Crystal; Case; Method; Remark; Nuclear quadrupole coupling constant C_Q of ¹⁷O [MHz]
reduced-density amorphous InGaZnO4 (ρ = 5.24 g cm⁻³); O atom (bonded to 3 Ga at 1.85 to 1.91 Å), no defects, quench #1; HSE06 on r2SCAN geometries; "such values missed their lab check; a learned potential made the glass"; 5.24